Compound, Method, Remark, Result
Ru monomer on Cu(111) with a quarter of the first-layer atoms replaced by W, DFT (PBEsol), "not checked against measurements; the adatom is metastable, as it's lower once it enters or rearranges the surface; it may sink or react before it hops; the added element's arrangement is assumed", minimum activation energy for surface diffusion by hopping 0.770 eV; barrier for replacement of a surface-layer atom by the adatom (exchange process) 0.665 eV
a single Mo adatom on Ru(0001) with Ta in a quarter of its top layer, DFT (PBEsol), not checked against measurements; the added element's arrangement is assumed, minimum activation energy for surface diffusion by hopping 1.479 eV
Cu monomer on Mo(110) with a quarter of the first-layer atoms replaced by In, RPBE, not checked against measurements; the added element's arrangement is assumed, minimum activation energy for surface diffusion by hopping 0.609 eV